Computed values

## titanium dioxide (TiO2) (P3121)
DFT (r2SCAN) results
shear modulus G: 11 GPa
modulus of elasticity: 21 GPa
experiment: TiO2 (phase not stated): shear modulus 113 GPa (polycrystal, 298 K), Young's modulus 280 GPa (typical, dense ceramic)